DFT results

| formula | space group | case | functional | remark | result |
|---|---|---|---|---|---|
| orthorhombic antipolar ZrO2 (space group No. 61, Pbca) containing cerium on 6.25% of its cation sites | - | polar-phase (111) in-plane lattice, ε_∥ = -1%, this phase in its lowest-energy epitaxial orientation, single quasirandom Zr30Ce2O64 supercell | r2SCAN+rVV10 | not checked against measurements | theoretical band gap (counting any defect levels) 2.58 eV |
| N(CH3)2 overlayer on CoAl(110) with both Al and Co exposed | - | surface cell area 0.91 nm² | rev-vdW-DF2 | not checked against measurements | adlayer energy of formation normalized per adsorbate, 1.1 adsorbates per nm², reference gases CH4, NH3 and H2 1.20 eV; adlayer energy of formation normalized per adsorbate, 2.2 adsorbates per nm², reference gases CH4, NH3 and H2 1.17 eV; adlayer energy of formation normalized per adsorbate, 3.3 adsorbates per nm², reference gases CH4, NH3 and H2 1.24 eV; adlayer energy of formation normalized per adsorbate, 4.4 adsorbates per nm², reference gases CH4, NH3 and H2 1.24 eV |
| reaction Rh(C2H4)2(Cp)* + H* → Rh(C2H4)2* + CpH* on Si-terminated MnP-type RhSi(011) (axes b < a < c) | - | - | rev-vdW-DF2 | this method puts whole depositions too far uphill | reaction energy for separately adsorbed reactants and products -2.18 eV |
| ruthenium (Ru) | Fm-3m, cubic | Te_Ru at the (111) CTB | r2SCAN meta-GGA | this method missed its lab check; the reference site may not be converged | Δγ per 1% of sites (dilute random solution estimate) 25.3 mJ/m² |
| In-Ga-Zn oxide (amorphous, 2:1:1 metal atomic ratio) | - | O atom (bonded to 2 In and 2 Zn; 3.13 Å from the defect) at an O vacancy holding two H (charge 0; as two H on metals; the missing O was bonded to 2 In and 2 Zn; nearest metals Zn at 2.0 Å, In at 2.1 Å, In at 2.2 Å, Zn at 2.5 Å and Zn at 3.4 Å) | LAK on r2SCAN geometries | such values missed their lab check; a learned potential made the glass; the sign means little, as η is near 1 | ¹⁷O quadrupole coupling constant (C_Q) -1.96 MHz |
| homonuclear pair of neutral beryllium atoms in isolation | - | pair energy minus the sum of the isolated-atom energies, lowest state found | scalar-relativistic MP2 | not checked against measurements | interaction energy at a separation of 1.2 Å 6.584 eV; interaction energy at a separation of 1.3 Å 4.798 eV; interaction energy at a separation of 1.4 Å 3.565 eV; interaction energy at a separation of 1.5 Å 2.673 eV; interaction energy at a separation of 1.6 Å 1.868 eV; interaction energy at a separation of 1.8 Å 0.721 eV |
| reaction Al(CH3CH(CH2)CH3)2(CH3)* → Al(CH3CH(CH2)CH3)(CH3)* + CH3CH(CH2)CH3* on Al-terminated γ-TiAl(110) | - | - | harmonic transition-state theory on RPBE//rev-vdW-DF2 | - | log10 of the reverse rate coefficient in s⁻¹ per surface site at 300 °C, for unit coverages of the reacting species 7.4; log10 of the probability of reaction per surface impingement from the gas at 300 °C -9.6 |
| amorphous InGaZnO4 of low density (4.75 g/cm³) | - | In atom (neighbours O at 2.09, 2.09, 2.12, 2.13 and 2.23 Å; nearest metal Ga at 2.98 Å; 2.83 Å from the defect) at interstitial H (charge 0; as H on metal; nearest metals Zn at 1.7 Å, In at 2.6 Å, In at 2.8 Å, In at 3.0 Å and Ga at 3.2 Å) | HSE06 on r2SCAN geometries | a learned potential made the glass; the structure isn't a minimum in HSE06; this form is never the stable one in HSE06 | s-projected atomic spin population (PAW sphere) -0.002 electrons; p-orbital spin population in the atom's PAW sphere -0.002 electrons; d spin density integrated over the atom's PAW sphere 0.000 electrons |
| AlN (wurtzite), Mg content 25% and Ta content 12.5% of cation sites | - | (0001) layer biaxially strained by -1%, one Al30Mg12Ta6N48 quasirandom cell, no configurational averaging | DFT (PBEsol) | not checked against measurements | static dielectric constant perpendicular to c at fixed strain 9.37; static dielectric constant along c at fixed strain 11.68 |
| (111) surface of iridium with 25% of its fcc hollows occupied by oxygen in a 2×2 superstructure | - | O atom (in OH; bonded to H, and to Ir of the surface; accepting an H bond from O) of reacted H2O2 (split into 2 × OH (on Ir)), surface coverage 0.98 nm⁻² | RPBE ΔSCF on r2SCAN+rVV10 geometries | other products may be lower | O 1s XPS peak position on a Fermi-referenced binding-energy scale calibrated with one measured line 530.24 eV |
| Si(110)–H surface | - | band of the Si-H stretch of SiH bonded to Ge and two Si (one mode per cell) at the reacting site after the step H* + H* → H2(g) (at two bonded surface atoms (Si-H and Ge-H)), cell area 1.3 nm² | r2SCAN+rVV10 | the product may have lower forms | ν̃_harm 2131 1/cm; Morse-estimated fundamental ν_01 2050 1/cm; harmonic wavenumber after deuteration (H → D) 1532 1/cm |
| FE PbTiO3 (tetragonal, P4mm, (001) orientation) between the Ir-terminated faces of two IrAl(001) electrodes shorted together | - | 16 cation planes thick, ending in TiO2 below and PbO above, CsCl-type IrAl strained to fit the film, abrupt single-domain model, polarized toward the top interface | RPBE on r2SCAN+rVV10 geometries | not checked against measurements; the electrode is strained by up to 8.3% | out-of-plane electric field E_z inside the film (negative if antiparallel to P) -0.1 MV/cm |
| Tl2Pt | I4/mcm, tetragonal | structure optimized with r2SCAN | DFT (PBEsol) | - | ⟨v_F⟩ 7.97 ×10⁵ m/s |
| C2H6 adsorbed on amorphous SiO2 with 4.1 OH per nm² | - | coverage 0.69 per nm², intact | rev-vdW-DF2//r2SCAN+rVV10 | the same calculation in r2SCAN+rVV10 missed its lab check; one small patch, and a learned potential made the glass; the surface is metastable, as it has a lower form | E_ad (negative values indicate attraction to the surface) -0.34 eV |
| slab model of the orthorhombic Pca21 ZrO2 (101) surface (free-standing, 12 cation layers) | - | polar direction c, 37 Å² surface cell with 1 H⁺ attached to the negative face and 1 OH⁻ to the positive face | one-shot HSE06 on r2SCAN+rVV10 orbitals and geometries | not checked against measurements; sensitive to the arrangement of H; the k-mesh can miss a band edge | bulk-referenced electron affinity (positive polarization face) 1.37 eV; bulk-referenced electron affinity (negative polarization face) 1.16 eV |
| gaseous MoF4(NH2) | - | name: amidotetrafluoromolybdenum | PBE0-D3(BJ)//ωB97X-D3(BJ) | not checked against measurements | IP_vert 9.78 eV; adiabatic IP 9.43 eV; E(neutral) − E(anion) with both at the neutral equilibrium geometry 1.80 eV; adiabatic EA 2.40 eV; E(neutral) − E(anion) at the anion's equilibrium geometry 3.01 eV |